{"formula": "Sr2ZrHfO6", "sg": "Amm2", "xc": "PBEsol+U", "effective mass of electrons [m0]": 0.65}
{"formula": "zinc silicon nitride (ZnSiN2)", "sg": "R-3m", "xc": "DFT (PBEsol)", "effective mass of electrons [m0]": 0.43}
{"formula": "Ca4As2Se", "sg": "P-6m2", "xc": "r2SCAN meta-GGA", "effective mass of electrons [m0]": 0.26}
{"formula": "YSc2InN4", "sg": "P1", "xc": "DFT-LDA", "effective mass of electrons [m0]": 0.27}
{"formula": "TaVMoO8", "sg": "Cm", "xc": "DFT (PBEsol)", "effective mass of electrons [m0]": 1.12}
{"formula": "LiMg6CrO8", "sg": "P4/mmm", "xc": "mBJ", "remark": "doubtful", "effective mass of electrons [m0]": 0.87}
{"formula": "M'-yttrium orthotantalate", "sg": "P2/c", "case": "(010) plane strained biaxially by -1%", "xc": "DFT-LDA", "remark": "doubtful: the result may have an error that comes from the set-up or the analysis", "effective mass of electrons [m0]": 1.73}
{"formula": "In2AlP2As", "sg": "P3m1", "case": "-3% biaxial strain in the (0001) plane", "xc": "DFT (PBE)", "effective mass of electrons [m0]": 0.08}
{"formula": "cubic HfO2", "sg": "Fm-3m", "xc": "SCAN", "effective mass of electrons [m0]": 0.81}
{"formula": "ZrPI", "case": "2D sheet, biaxial in-plane strain ε = +1%", "xc": "DFT-LDA", "effective mass of electrons [m0]": 0.57}
{"formula": "2H-molybdenum(IV) telluride", "case": "+1.2% strain applied along the [1-100] axis", "xc": "vdW-DF-cx", "remark": "doubtful", "effective mass of electrons [m0]": 0.49}
{"formula": "NaTa3O8", "sg": "Pmmn", "xc": "DFT (PBEsol)", "effective mass of electrons [m0]": 1.05}